Calculated properties

Task: estimate the r2SCAN + Boltzmann transport with a constant mean free path result for Heusler Cu2HfAl (Fm-3m) (r2SCAN structure) (remark: not checked against measurements).
Answer: transverse orbital magnetoresistance Δρ/ρ (averaged over three axes, with field times mean free path at 100 T nm) 0.20 %, transverse orbital magnetoresistance Δρ/ρ (averaged over three axes, with field times mean free path at 1000 T nm) 10 %, longitudinal orbital magnetoresistance Δρ/ρ (averaged over three axes, with field times mean free path at 100 T nm) 0.28 % and longitudinal orbital magnetoresistance Δρ/ρ (averaged over three axes, with field times mean free path at 1000 T nm) 14 %

Q: What does LAK + Boltzmann transport with a constant mean free path give for Ba$_3$Al$_2$Ge$_2$ (Immm, no. 71) (r²SCAN geometry, a < b < c setting) (remark: not checked against measurements)?
A: The transverse orbital magnetoresistance Δρ/ρ (averaged over three axes, with field times mean free path at 100 T nm) is 0.94 %, the transverse orbital magnetoresistance Δρ/ρ (averaged over three axes, with field times mean free path at 1000 T nm) is 42 %, the longitudinal orbital magnetoresistance Δρ/ρ (averaged over three axes, with field times mean free path at 100 T nm) is 0.27 % and the longitudinal orbital magnetoresistance Δρ/ρ (averaged over three axes, with field times mean free path at 1000 T nm) is 4.9 %.

Task: estimate the HSE06 + Boltzmann transport with a constant mean free path result for tetragonal diplatinum silicide (geometry optimized at the r²SCAN level) (remark: not checked against measurements).
Answer: transverse orbital magnetoresistance Δρ/ρ (averaged over three axes, with field times mean free path at 100 T nm) 0.78 %, transverse orbital magnetoresistance Δρ/ρ (averaged over three axes, with field times mean free path at 1000 T nm) 21 %, longitudinal orbital magnetoresistance Δρ/ρ (averaged over three axes, with field times mean free path at 100 T nm) 0.25 % and longitudinal orbital magnetoresistance Δρ/ρ (averaged over three axes, with field times mean free path at 1000 T nm) 9.6 %

Q: What does r2SCAN + Boltzmann transport with a constant mean free path give for Zr3NiO (Cmcm) (r2SCAN structure, axes a < c < b) (remark: not checked against measurements)?
A: The transverse orbital magnetoresistance Δρ/ρ (averaged over three axes, with field times mean free path at 100 T nm) is 1.2 %, the transverse orbital magnetoresistance Δρ/ρ (averaged over three axes, with field times mean free path at 1000 T nm) is 33 %, the longitudinal orbital magnetoresistance Δρ/ρ (averaged over three axes, with field times mean free path at 100 T nm) is 0.44 % and the longitudinal orbital magnetoresistance Δρ/ρ (averaged over three axes, with field times mean free path at 1000 T nm) is 7.4 %.

Task: estimate the LAK + Boltzmann transport with a constant mean free path result for hcp Ca (P63/mmc) (r2SCAN structure) (remark: not checked against measurements).
Answer: transverse orbital magnetoresistance Δρ/ρ (averaged over three axes, with field times mean free path at 100 T nm) 3.2 %, transverse orbital magnetoresistance Δρ/ρ (averaged over three axes, with field times mean free path at 1000 T nm) 78 %, longitudinal orbital magnetoresistance Δρ/ρ (averaged over three axes, with field times mean free path at 100 T nm) 1.7 % and longitudinal orbital magnetoresistance Δρ/ρ (averaged over three axes, with field times mean free path at 1000 T nm) 35 %

Task: estimate the r2SCAN + Boltzmann transport with a constant mean free path result for LiSn (P2/m, no. 10) (after r2SCAN structural relaxation, unit cell with b < a < c) (remark: not checked against measurements).
Answer: transverse orbital magnetoresistance Δρ/ρ (averaged over three axes, with field times mean free path at 100 T nm) 3.0 %, transverse orbital magnetoresistance Δρ/ρ (averaged over three axes, with field times mean free path at 1000 T nm) 55 %, longitudinal orbital magnetoresistance Δρ/ρ (averaged over three axes, with field times mean free path at 100 T nm) 1.5 % and longitudinal orbital magnetoresistance Δρ/ρ (averaged over three axes, with field times mean free path at 1000 T nm) 29 %

Task: estimate the PBEsol + Boltzmann transport with a constant mean free path result for YPd2Ge (Pnma) (r2SCAN structure, axes c < b < a) (remark: not checked against measurements).
Answer: transverse orbital magnetoresistance Δρ/ρ (averaged over three axes, with field times mean free path at 100 T nm) 2.3 %, transverse orbital magnetoresistance Δρ/ρ (averaged over three axes, with field times mean free path at 1000 T nm) 65 %, longitudinal orbital magnetoresistance Δρ/ρ (averaged over three axes, with field times mean free path at 100 T nm) 0.91 % and longitudinal orbital magnetoresistance Δρ/ρ (averaged over three axes, with field times mean free path at 1000 T nm) 16 %

Q: What does LAK + Boltzmann transport with a constant mean free path give for CaSb$_2$ (calcium diantimonide) (P2$_1$/m, no. 11) (after r2SCAN structural relaxation, unit cell with b < a < c) (remark: not checked against measurements; without dispersion, so weakly bound layers or chains may lie too far apart)?
A: The transverse orbital magnetoresistance Δρ/ρ (averaged over three axes, with field times mean free path at 100 T nm) is 3.6 %, the transverse orbital magnetoresistance Δρ/ρ (averaged over three axes, with field times mean free path at 1000 T nm) is 97 %, the longitudinal orbital magnetoresistance Δρ/ρ (averaged over three axes, with field times mean free path at 100 T nm) is 1.3 % and the longitudinal orbital magnetoresistance Δρ/ρ (averaged over three axes, with field times mean free path at 1000 T nm) is 22 %.

Task: estimate the PBEsol + Boltzmann transport with a constant mean free path result for HfCuGe2 (P4/nmm) (r2SCAN structure) (remark: not checked against measurements).
Answer: transverse orbital magnetoresistance Δρ/ρ (averaged over three axes, with field times mean free path at 100 T nm) 2.0 %, transverse orbital magnetoresistance Δρ/ρ (averaged over three axes, with field times mean free path at 1000 T nm) 58 %, longitudinal orbital magnetoresistance Δρ/ρ (averaged over three axes, with field times mean free path at 100 T nm) 1.3 % and longitudinal orbital magnetoresistance Δρ/ρ (averaged over three axes, with field times mean free path at 1000 T nm) 28 %

Task: estimate the r2SCAN + Boltzmann transport with a constant mean free path result for CsCl-type LaTl (geometry optimized at the r²SCAN level) (remark: not checked against measurements).
Answer: transverse orbital magnetoresistance Δρ/ρ (averaged over three axes, with field times mean free path at 100 T nm) 0.94 %, transverse orbital magnetoresistance Δρ/ρ (averaged over three axes, with field times mean free path at 1000 T nm) 31 %, longitudinal orbital magnetoresistance Δρ/ρ (averaged over three axes, with field times mean free path at 100 T nm) 0.35 % and longitudinal orbital magnetoresistance Δρ/ρ (averaged over three axes, with field times mean free path at 1000 T nm) 8.3 %

Q: What does r2SCAN + Boltzmann transport with a constant mean free path give for HfRh3B (Pm-3m) (r2SCAN structure) (remark: not checked against measurements; its Fermi surface is small, so slight doping could change this greatly; it has a gap, or nearly one, in some functional, so may be no metal)?
A: The transverse orbital magnetoresistance Δρ/ρ (averaged over three axes, with field times mean free path at 100 T nm) is 4.6 %, the transverse orbital magnetoresistance Δρ/ρ (averaged over three axes, with field times mean free path at 1000 T nm) is 240 %, the longitudinal orbital magnetoresistance Δρ/ρ (averaged over three axes, with field times mean free path at 100 T nm) is 0.12 % and the longitudinal orbital magnetoresistance Δρ/ρ (averaged over three axes, with field times mean free path at 1000 T nm) is 1.3 %.

Q: What does r2SCAN+SOC + Boltzmann transport with a constant mean free path give for RbAu4In6 (P-6m2) (r2SCAN structure) (remark: not checked against measurements)?
A: The transverse orbital magnetoresistance Δρ/ρ (averaged over three axes, with field times mean free path at 100 T nm) is 3.8 %, the transverse orbital magnetoresistance Δρ/ρ (averaged over three axes, with field times mean free path at 1000 T nm) is 81 %, the longitudinal orbital magnetoresistance Δρ/ρ (averaged over three axes, with field times mean free path at 100 T nm) is 1.6 % and the longitudinal orbital magnetoresistance Δρ/ρ (averaged over three axes, with field times mean free path at 1000 T nm) is 24 %.

Task: estimate the LAK + Boltzmann transport with a constant mean free path result for SrAu$_2$Sn$_2$ (P4/nmm, no. 129) (geometry optimized at the r²SCAN level) (remark: not checked against measurements).
Answer: transverse orbital magnetoresistance Δρ/ρ (averaged over three axes, with field times mean free path at 100 T nm) 3.1 %, transverse orbital magnetoresistance Δρ/ρ (averaged over three axes, with field times mean free path at 1000 T nm) 64 %, longitudinal orbital magnetoresistance Δρ/ρ (averaged over three axes, with field times mean free path at 100 T nm) 1.3 % and longitudinal orbital magnetoresistance Δρ/ρ (averaged over three axes, with field times mean free path at 1000 T nm) 18 %

Task: estimate the PBEsol + Boltzmann transport with a constant mean free path result for Sr (strontium) (Im$\bar{3}$m, no. 229) (geometry optimized at the r²SCAN level) (remark: not checked against measurements).
Answer: transverse orbital magnetoresistance Δρ/ρ (averaged over three axes, with field times mean free path at 100 T nm) 4.0 %, transverse orbital magnetoresistance Δρ/ρ (averaged over three axes, with field times mean free path at 1000 T nm) 94 %, longitudinal orbital magnetoresistance Δρ/ρ (averaged over three axes, with field times mean free path at 100 T nm) 3.1 % and longitudinal orbital magnetoresistance Δρ/ρ (averaged over three axes, with field times mean free path at 1000 T nm) 78 %

Q: What does LAK + Boltzmann transport with a constant mean free path give for ZrBe$_5$ (P6/mmm, no. 191) (geometry optimized at the r²SCAN level) (remark: not checked against measurements)?
A: The transverse orbital magnetoresistance Δρ/ρ (averaged over three axes, with field times mean free path at 100 T nm) is 1.8 %, the transverse orbital magnetoresistance Δρ/ρ (averaged over three axes, with field times mean free path at 1000 T nm) is 74 %, the longitudinal orbital magnetoresistance Δρ/ρ (averaged over three axes, with field times mean free path at 100 T nm) is 0.47 % and the longitudinal orbital magnetoresistance Δρ/ρ (averaged over three axes, with field times mean free path at 1000 T nm) is 6.5 %.

Q: What does LAK + Boltzmann transport with a constant mean free path give for ZrIrSn (P-62m) (r2SCAN structure) (remark: not checked against measurements)?
A: The transverse orbital magnetoresistance Δρ/ρ (averaged over three axes, with field times mean free path at 100 T nm) is 0.62 %, the transverse orbital magnetoresistance Δρ/ρ (averaged over three axes, with field times mean free path at 1000 T nm) is 42 %, the longitudinal orbital magnetoresistance Δρ/ρ (averaged over three axes, with field times mean free path at 100 T nm) is 0.20 % and the longitudinal orbital magnetoresistance Δρ/ρ (averaged over three axes, with field times mean free path at 1000 T nm) is 7.0 %.